Computed values

| Compound | Method | Remark | Result |
|---|---|---|---|
| +4%-strained Ir/Pt/Pd(111) surface (one Ir layer) with adsorbed oxygen | RPA (VASP) | - | energy of adsorption of additional oxygen from 1/2 up to 1 monolayer coverage -1.36 eV |
| adsorbed oxygen on a single-layer Tc skin on Rh(111) | the mean of r2SCAN and BEEF-vdW | - | energy of adsorption of additional oxygen from 1/2 up to 1 monolayer coverage -2.94 eV; ΔE_swap of the top two layers with O adsorbed 0.37 eV atom⁻¹ |
| O/Re/Rh/Re(0001) at +6% strain | the mean of r2SCAN and BEEF-vdW | - | energy of adsorption of additional oxygen from 1/2 up to 1 monolayer coverage -3.27 eV; ΔE_swap of the top two layers with O adsorbed 0.13 eV atom⁻¹ |
| chemisorbed O on 1 ML Pt/Pd(111) strained by +4% | RPA (VASP) | - | energy of adsorption of additional oxygen from 1/2 up to 1 monolayer coverage -0.11 eV |
| oxygen on a monolayer of Zr on Hf(0001) | r2SCAN (our DFT code, free layers: 2, k points: 12, layers: 4) | - | energy of adsorption of additional oxygen from 1/2 up to 1 monolayer coverage -5.28 eV |
| oxygen on Os(0001) at +0.5% strain | BEEF-vdW (Quantum ESPRESSO, free layers: 3, k points: 12, layers: 7) | - | energy of adsorption of additional oxygen from 1/2 up to 1 monolayer coverage -1.52 eV |
| atomic oxygen on an Os monolayer on Ru/Os(0001) | the mean of r2SCAN and BEEF-vdW | - | energy of adsorption of additional oxygen from 1/2 up to 1 monolayer coverage -1.50 eV; ΔE_swap of the top two layers with O adsorbed -0.13 eV atom⁻¹ |
| oxygen on a monolayer of Os on Ir on Os(0001) at +2% strain | r2SCAN (our DFT code, free layers: 3, k points: 12, layers: 6) | - | energy of adsorption of additional oxygen from 1/2 up to 1 monolayer coverage -2.01 eV |
| oxygen on the (0001) face of ruthenium subjected to +0.2% strain | the mean of r2SCAN and BEEF-vdW | - | energy of adsorption of additional oxygen from 1/2 up to 1 monolayer coverage -1.69 eV; ΔE_swap of the top two layers with O adsorbed 0.00 eV atom⁻¹ |
| chemisorbed O on 1 ML Al/Zn(0001) strained by +2% | the mean of r2SCAN and BEEF-vdW | a layer is far from its own lattice | energy of adsorption of additional oxygen from 1/2 up to 1 monolayer coverage -4.50 eV |
| +2%-strained Al/Ag/Au(111) surface (one Al layer) with adsorbed oxygen | HSE06 (our DFT code) | - | energy of adsorption of additional oxygen from 1/2 up to 1 monolayer coverage -5.86 eV |
| oxygen on Pt(111) at +3% strain | BEEF-vdW (Quantum ESPRESSO, free layers: 2, k points: 12, layers: 4) | - | energy of adsorption of additional oxygen from 1/2 up to 1 monolayer coverage 0.12 eV |